Task: estimate the DFT (PBEsol) result for diffusion of the interstitial F along the (112)[1-10] symmetric tilt grain boundary in θ-CuAl2 (remark: not checked against measurements).
Answer: segregation energy of the defect from the CuAl₂ lattice interior (negative = trapped at the boundary) -0.26 eV